{"formula": "MgZnSe2", "sg": "P-4m2", "case": "interstitial H, an ordered alloy", "xc": "DD-RSH-CAM", "H–Se nearest-neighbour bond length for charge +1 [angstrom]": 1.47, "H–Zn nearest-neighbour bond length for charge -1 [angstrom]": 1.77}